Formula  Space group  Method  RPA total energy of the ZrBeSi-type polymorph relative to this structure [meV/atom]  Absolute RPA energy difference relative to the ZrBeSi-type structure [meV/atom]
ThRhSb  F-43m  the RPA on a second structure type (on r2SCAN's orbitals)  167  167
YPtSb  F-43m  the RPA on a second structure type (on r2SCAN's orbitals)  147  147